Zr2NS [P4/mmm] was studied in PBE, where its a-axis length equals 3.489 Å, its c equals 4.942 Å, its density equals 6.308 g/cm³ and its average nearest-neighbor distance equals 2.467 Å.